Computed values

When CaMg4Au2 intermetallic (P4_2/mnm) is calculated with r²SCAN, the absorption of a small sphere in water (400 to 700 nm) is 17 μm²/μm³ and the absorption of a small sphere in water (700 to 1350 nm) is 3.1 μm²/μm³. We ran r²SCAN on Ca4Cu2Ga3 intermetallic (C2/m) and found that its absorption of a small sphere in water (400 to 700 nm) is 30 μm²/μm³ and its absorption of a small sphere in water (700 to 1350 nm) is 5.2 μm²/μm³. We ran r²SCAN on Ga2 Ir1 Li2 Rh1 Ti2 (P-4m2) and found that its absorption of a small sphere in water (400 to 700 nm) is 12 μm²/μm³ and its absorption of a small sphere in water (700 to 1350 nm) is 3.1 μm²/μm³. When Mg3HfRh4 intermetallic (P4/mmm) is calculated with r²SCAN, the absorption of a small sphere in water (400 to 700 nm) is 19 μm²/μm³ and the absorption of a small sphere in water (700 to 1350 nm) is 6.1 μm²/μm³. We ran r²SCAN on YAu7Ga5 (Imm2) and found that its absorption of a small sphere in water (400 to 700 nm) is 14 μm²/μm³ and its absorption of a small sphere in water (700 to 1350 nm) is 2.6 μm²/μm³. We ran r²SCAN on PdAg4Sn intermetallic (C2/m) and found that its absorption of a small sphere in water (400 to 700 nm) is 23 μm²/μm³ and its absorption of a small sphere in water (700 to 1350 nm) is 3.2 μm²/μm³. We ran r²SCAN on Ti2Pd2Pt5 intermetallic (C2/m) and found that its absorption of a small sphere in water (400 to 700 nm) is 8.1 μm²/μm³ and its absorption of a small sphere in water (700 to 1350 nm) is 3.6 μm²/μm³. We ran r²SCAN on IrPt intermetallic (R-3m) and found that its absorption of a small sphere in water (400 to 700 nm) is 8.4 μm²/μm³ and its absorption of a small sphere in water (700 to 1350 nm) is 1.5 μm²/μm³. We ran r²SCAN on Cu2 S3 Se1 Tl2 (C2) and found that its absorption of a small sphere in water (400 to 700 nm) is 19 μm²/μm³ and its absorption of a small sphere in water (700 to 1350 nm) is 7.0 μm²/μm³. When ScTiRh intermetallic (P4/nmm) is calculated with r²SCAN, the absorption of a small sphere in water (400 to 700 nm) is 16 μm²/μm³ and the absorption of a small sphere in water (700 to 1350 nm) is 4.6 μm²/μm³. When Sr2Au2Ga intermetallic (C2/m) is calculated with r²SCAN, the absorption of a small sphere in water (400 to 700 nm) is 27 μm²/μm³ and the absorption of a small sphere in water (700 to 1350 nm) is 6.8 μm²/μm³. When BaZn3F9 (P6/mmm) is calculated with r²SCAN, the absorption of a small sphere in water (400 to 700 nm) is 3.3 μm²/μm³ and the absorption of a small sphere in water (700 to 1350 nm) is 19 μm²/μm³. When Pd4CuIn3 intermetallic (P4/mmm) is calculated with r²SCAN, the absorption of a small sphere in water (400 to 700 nm) is 31 μm²/μm³ and the absorption of a small sphere in water (700 to 1350 nm) is 3.7 μm²/μm³. When BaMg4Ag intermetallic (Pmma) is calculated with r²SCAN, the absorption of a small sphere in water (400 to 700 nm) is 20 μm²/μm³ and the absorption of a small sphere in water (700 to 1350 nm) is 5.0 μm²/μm³. We ran r²SCAN on AgGa3Al6 intermetallic (Cmc2_1) and found that its absorption of a small sphere in water (400 to 700 nm) is 4.4 μm²/μm³ and its absorption of a small sphere in water (700 to 1350 nm) is 1.1 μm²/μm³. We ran r²SCAN on ZrNiAl intermetallic (Pnma) and found that its absorption of a small sphere in water (400 to 700 nm) is 17 μm²/μm³ and its absorption of a small sphere in water (700 to 1350 nm) is 5.7 μm²/μm³.